Calculated properties

[PET-MAD (a learned potential)] Σ11(113) grain boundary in Ir with B at interstitial site 1 and H at interstitial site 2: segregation energy per defect = -0.575 eV, grain boundary energy = -1.04 J m-2, excess volume per unit grain boundary area = 0.725 Å
[r2SCAN meta-GGA] Σ13(320) grain boundary in Mo, second form, with C in hole 1 and O in hole 2: segregation energy per defect = -2.41 eV, grain boundary energy = 0.0434 J m-2, excess volume per unit grain boundary area = 0.457 Å
[LDA (VASP, on a learned potential's structure)] (11-22) grain boundary of ruthenium whose interstitial holes 2 and 3 are both filled by C: segregation energy per defect = -1.09 eV, grain boundary energy = -0.613 J m-2
[r2SCAN (our DFT code, relaxing)] Σ19(331) grain boundary in Cu with substitutional S at the loose site (2-fold supercell): segregation energy per defect = -0.742 eV, excess volume per unit grain boundary area = 0.793 Å
[r2SCAN meta-GGA] Σ17(410) grain boundary in Cu with C at both interstitial site 2 and the loose substitutional site, and S at the tight substitutional site: segregation energy per defect = -1.33 eV, grain boundary energy = -1.45 J m-2, excess volume per unit grain boundary area = 1.46 Å, specific resistance = 1.237 fΩ m²
[PET-MAD (a learned potential)] Σ5(310) grain boundary in Ir with P at interstitial site 1 and S at interstitial site 2: segregation energy per defect = -1.62 eV, excess volume per unit grain boundary area = 1.06 Å
[r2SCAN meta-GGA] Ru (10-13) GB structure 2 with vacancies V_Ru (loose site) + V_Ru (tight site): segregation energy per defect = -0.878 eV, grain boundary energy = 3.88 J m-2, excess volume per unit grain boundary area = 1.05 Å
[r2SCAN (our DFT code, on a learned potential's structure, coarse mesh)] a Σ5(310) grain boundary in Mo with C in hole 1 and C in hole 2, in a 2-fold cell: segregation energy per defect = -1.98 eV, grain boundary energy = -0.167 J m-2
[PET-MAD (a learned potential)] Σ3(112) grain boundary in W with H at interstitial site 3: segregation energy per defect = -0.594 eV, grain boundary energy = -0.0428 J m-2, excess volume per unit grain boundary area = 0.179 Å
[PET-MAD (a learned potential)] a (10-12) grain boundary in Ru with O in hole 1 and O in hole 3: segregation energy per defect = -1.52 eV, excess volume per unit grain boundary area = 1.18 Å
[PET-MAD (a learned potential)] Rh Σ7(111) twist GB + vacancy (small-volume site): segregation energy per defect = -0.666 eV, grain boundary energy = 1.10 J m-2, excess volume per unit grain boundary area = 0.303 Å
[PET-MAD (a learned potential)] a Σ17(530) grain boundary in Mo with its roomy atom taken out and S for its tight atom: segregation energy per defect = -2.33 eV, excess volume per unit grain boundary area = 0.541 Å
[PET-MAD (a learned potential)] Cu Σ27(115) GB with C segregated to both interstitial position 2 and the large-volume substitutional site in the 2× supercell: segregation energy per defect = -0.696 eV, grain boundary energy = 0.105 J m-2, excess volume per unit grain boundary area = 0.811 Å
[r2SCAN (our DFT code, on a learned potential's structure, coarse mesh)] W Σ13(510) GB + P_i (site 1): segregation energy per defect = -3.37 eV
[PET-MAD (a learned potential)] Ru (11-24) grain boundary (structure 2) with S at interstitial site 1: segregation energy per defect = -1.55 eV, grain boundary energy = 1.04 J m-2, excess volume per unit grain boundary area = 0.575 Å
[r2SCAN meta-GGA] a Σ7(123) grain boundary in W with S in hole 1: segregation energy per defect = -3.59 eV, excess volume per unit grain boundary area = 0.722 Å
[PET-MAD (a learned potential)] a Σ27(115) grain boundary in Cu with O for its tight atom: segregation energy per defect = -0.974 eV, excess volume per unit grain boundary area = 0.506 Å
[r2SCAN (our DFT code, relaxing)] Σ17(410) GB of Cu with its spacious and compact Cu sites both vacant: segregation energy per defect = -0.337 eV, excess volume per unit grain boundary area = 0.871 Å, specific resistance = 0.2663 fΩ m²
[PET-MAD (a learned potential)] (10-12) grain boundary of ruthenium whose interstitial holes 1 and 3 are both filled by B: segregation energy per defect = -1.22 eV, excess volume per unit grain boundary area = 0.741 Å
[PET-MAD (a learned potential, grain ang: 18, relaxed ang: 12)] Mo Σ3(112) GB + O_i (site 1, 2× cell): segregation energy per defect = -1.87 eV, grain boundary energy = -0.636 J m-2, excess volume per unit grain boundary area = 0.267 Å
[PET-MAD (a learned potential)] Σ3(111) grain boundary in Mo with P at interstitial site 1 and Cl at the roomy substitutional site: segregation energy per defect = -1.83 eV, grain boundary energy = -1.59 J m-2, excess volume per unit grain boundary area = 3.91 Å
[PET-MAD (a learned potential, grain ang: 16, relaxed ang: 12)] Σ3(112) grain boundary in Mo with O in hole 1 and O in hole 2 and S for its tight atom, in a 2-fold cell: segregation energy per defect = -1.54 eV, grain boundary energy = -2.44 J m-2, excess volume per unit grain boundary area = 1.03 Å
[r2SCAN (VASP)] cobalt Σ5(310) boundary with an interstitial carbon impurity at site #1: segregation energy per defect = -0.878 eV, grain boundary energy = 0.691 J m-2
[PET-MAD (a learned potential)] Ru(10-15) GB with C_i at site 2, C_Ru at the large-volume site and S_Ru at the small-volume site: segregation energy per defect = -0.599 eV, excess volume per unit grain boundary area = 0.955 Å